At the r²SCAN level, fluorine trapped by the nitrogen vacancy in Nb$_{4}$N$_{3}$ (I4/mmm, No. 139) (energetically preferred N site, 6 Nb in the coordination shell of F) shows a closest F-Nb contact of 2.33 angstrom and a F offset from the closest perfect-lattice N position (a vacancy) of 0.00 angstrom.